{"compound": "TcCo", "space_group": "Pmma", "method": "r²SCAN", "formation enthalpy [eV/atom]": 0.0}
{"compound": "MgC", "space_group": "Fm-3m", "method": "r²SCAN", "formation enthalpy [eV/atom]": 1.3}
{"compound": "Rb2BrCl5", "space_group": "P2_1/m", "method": "r²SCAN+rVV10", "formation enthalpy [eV/atom]": -1.3}
{"compound": "Ba2LaAs2Cl", "space_group": "P-3m1", "method": "GGA-PBEsol", "formation enthalpy [eV/atom]": -1.6}